DFT results

crystal & symmetry & case & method & remark & result & measured \\
\hline
ordered Ge$_{0.5}$Si$_{0.5}$C & P$\bar{4}$m2 & P = 8 GPa & r2SCAN & without LO-TO splitting & highest phonon wavenumber at q = 0 (without LO–TO splitting) 829 1/cm & - \\
Ba$_{2}$Zn$_{2}$SiIn & P$\bar{6}$m2 & - & PBEsol & - & density of states within about 0.2 eV of the Fermi energy 0.564 states/eV per atom; modulus of rigidity (Hill average) 19.73 GPa; Young's modulus E in the Hill approximation 50.88 GPa; C$_{11}$ 72.06 GPa; C$_{12}$ 39.22 GPa; C$_{13}$ 21.23 GPa & - \\
YB & Cmcm & - & HSE03 & - & calculated VBM–CBM gap 0.00 eV & - \\
SrBeSbH & P3m1 & - & PET-MAD-S 1.6 (machine-learned potential) & - & C$_{44}$ 36.30 GPa; Poisson's ratio (Hill) 0.196; longitudinal acoustic velocity (polycrystalline average) 4.515 km s⁻¹; isotropic aggregate V$_{S}$ 2.776 km s⁻¹; θ$_{D}$ from elastic constants 340.9 K & - \\
CsZnAs & P6$_{3}$/mmc & - & PBEsol & - & hole effective mass (harmonic mean over directions) 0.082 m_e; modulus of rigidity (Hill average) 22.57 GPa; Young's modulus E in the Hill approximation 55.40 GPa; C$_{11}$ 87.08 GPa; C$_{12}$ 27.20 GPa & - \\
ordered Hg$_{0.2}$Cd$_{0.8}$S$_{0.2}$Te$_{0.8}$ & R3m & - & MACE-MPA-0 (machine-learned potential) & without LO-TO splitting & highest phonon wavenumber at q = 0 (without LO–TO splitting) 243 1/cm & - \\
Li$_{2}$TeIBr$_{5}$ & Cm & - & r²SCAN+D3(BJ) & - & average volume per atom 29.0 Å^3/atom & - \\
T′-La$_{2}$CuO$_{4}$ & - & biaxial ε$_{∥}$ = -1.5%, (100) plane & PBEsol & - & lowest zone-centre optic mode frequency (negative when imaginary) 125.1 1/cm & - \\
L12 Ni$_{3}$Fe & Pm$\bar{3}$m & biaxial ε$_{∥}$ = +2.4%, (001) plane & PBEsol & - & density of states within about 0.2 eV of the Fermi energy 0.759 states/eV per atom; mean Fermi velocity ⟨v$_{F}$⟩ 2.913 10⁵ m/s; spin polarisation of the electronic states near the Fermi level -58.50 %; maximum spin magnetic moment on a single atom 2.896 μB; strain-induced change in total energy 10.00 meV atom⁻¹; average in-plane stress (tensile positive) 5.883 GPa & unstrained Ni3Fe (Cu3Au type (L1_2), Pm-3m): ordered moment 2.97 μB (for Fe, 298 K, neutron diffraction and magnetization) \\
tetragonal BaPbO3 & I4/mcm & +2% biaxial strain in the (100) plane, other dimensions held & PBEsol & - & lowest zone-centre optic mode frequency (negative when imaginary) -68.90 1/cm & - \\
InAl$_{2}$S$_{3}$ & C2/m & - & r²SCAN+D3(BJ) & - & average volume per atom 23.6 Å^3/atom & - \\
ZnPbO$_{3}$ & R$\bar{3}$ & - & GW (G0W0 from HSE06) & - & calculated direct band gap 1.518 eV & - \\
YCo2P2 & I4/mmm & -2.4% biaxial strain in the (100) plane, other dimensions held & HSE06 & - & density of states within about 0.2 eV of the Fermi energy 0.198 states/eV per atom; spin polarisation of the electronic states near the Fermi level 15.77 %; maximum spin magnetic moment on a single atom 0.994 μB; strain-induced change in total energy 21.82 meV atom⁻¹; average in-plane stress (tensile positive) -11.40 GPa & - \\
LiCd$_{2}$GaS$_{4}$ & I$\bar{4}$2m & biaxial ε$_{∥}$ = -3%, (001) plane & PET-OMat-S (machine-learned potential) & - & lowest zone-centre optic mode frequency (negative when imaginary) 63.63 1/cm & - \\
MnCo$_{2}$Pb & Fm$\bar{3}$m & - & r2SCAN & - & average volume per atom 14.0 Å^3/atom & - \\
Sr2CaSe3 & P-3m1 & - & M05 & - & calculated VBM–CBM gap 4.17 eV & - \\
Be$_{5}$Cu & F$\bar{4}$3m & using the Be$_{5}$Pd cell parameters & OFR2 & - & density of states within about 0.2 eV of the Fermi energy 0.163 states/eV per atom & - \\
RbMgCuSe2 & Cmme & - & r2SCAN & without LO-TO splitting & highest phonon wavenumber at q = 0 (without LO–TO splitting) 343 1/cm & - \\
Cu$_{2}$AgSbTe$_{4}$ & C2/m & - & PBEsol & - & density of states within about 0.4 eV of the Fermi energy 0.392 states/eV per atom; largest normal-mode wavenumber at the simulation cell's Brillouin-zone center 213.9 1/cm & - \\
AgAuHgSiSeTe3 & P1 & - & PBEsol & - & modulus of rigidity (Hill average) 11.97 GPa; Young's modulus E in the Hill approximation 32.34 GPa; Poisson's ratio (Hill) 0.351; longitudinal acoustic velocity (polycrystalline average) 2.691 km s⁻¹; isotropic aggregate V$_{S}$ 1.289 km s⁻¹; θ$_{D}$ from elastic constants 141.0 K & - \\
MgCu2VTe4 & I-42m & - & PET-OMat-S (machine-learned potential) & - & C$_{44}$ 14.10 GPa; Poisson's ratio (Hill) 0.385; longitudinal acoustic velocity (polycrystalline average) 3.466 km s⁻¹; isotropic aggregate V$_{S}$ 1.498 km s⁻¹; θ$_{D}$ from elastic constants 164.8 K & - \\
TaVW$_{2}$ & P2/m & - & r2SCAN & - & average distance from the V site to its 8 nearest neighbors 2.723 Å & - \\
La$_{2}$WN$_{4}$ & Fddd & - & vdW-DF2 & - & average volume per atom 18.4 Å^3/atom & - \\
RaSr2Se3 & P-3m1 & - & vdW-DF2 & - & hole effective mass (harmonic mean over directions) 0.520 m_e; modulus of rigidity (Hill average) 23.20 GPa; Young's modulus E in the Hill approximation 57.43 GPa; C$_{11}$ 64.63 GPa; C$_{12}$ 19.37 GPa & - \\